With HSE, we obtain for a Si atom (bonded to 3 Si at 2.36 to 2.39 Å; 0.0 Å from the defect's centre; 1.2 Å into the Si from the interface) at a Si dangling bond (backed by three Si, a centre of the Pb family) (charge 0; spin moment 1 μB; 1.2 Å into the Si from the interface) in a stack of SiO₂ on (110) silicon (model 2) (remark: one small model of the interface) a ground-state IAO charge of Si of -0.11 e.
With HSE, we obtain for a Si atom (bonded to 1 N at 1.80 Å and 3 C at 1.91 to 1.95 Å; 1.3 Å into the 4H-SiC from the interface at the C face (000-1) of 4H-SiC) in a stack of nitrided SiO2 on the polar faces of 4H-SiC (remark: one small model of the interface) a ground-state IAO charge of Si of 1.07 e.
Calculations on a Si atom (bonded to 1 H at 1.65 Å, 2 Si at 2.33 to 2.34 Å and 2 Ge at 2.37 to 2.56 Å; bonded to the added H; 7.5 Å into the Si0.75Ge0.25 from the Si0.75Ge0.25/SiO2 interface at the channel's upper face) at interstitial H (charge -1; 7.5 Å into the Si0.75Ge0.25 from the Si0.75Ge0.25/SiO2 interface at the channel's lower face) in a stack of HfO₂/SiO₂ dielectric stack on the (001) surface of Si₀.₇₅Ge₀.₂₅ constrained in plane to the Si lattice constant with HSE (remark: one small model of the interface; the alloy is an ordered stand-in) yield a ground-state IAO charge of Si of 0.11 e.
Calculations on a Si atom (bonded to 2 N at 1.75 to 1.80 Å and 2 Si at 2.31 to 2.47 Å; 1.2 Å into the Si from the interface) in a stack of Si(001)–Si₃N₄ interface with HSE (remark: one small model of the interface) yield a ground-state IAO charge of Si of 0.80 e.
With HSE, we obtain for a Si atom (bonded to 1 O at 1.63 Å and 2 Si at 2.32 to 2.33 Å; 0.0 Å from the defect's centre; 0.8 Å into the Si0.75Ge0.25 from the interface) at a Si dangling bond (backed by two Si and one O) (charge 0; spin moment 1 μB; 0.8 Å into the Si0.75Ge0.25 from the interface) in a stack of film of SiO₂ on (001) Si₀.₇₅Ge₀.₂₅ fully strained to Si (remark: one small model of the interface; the alloy is an ordered stand-in) a ground-state IAO charge of Si of 0.55 e.